r2SCAN+D3(BJ)-ATM predicts that the (110) surface of CdHgTe2 [I-42d] (9.2 Å film) has a surface energy of 0.28 J/m².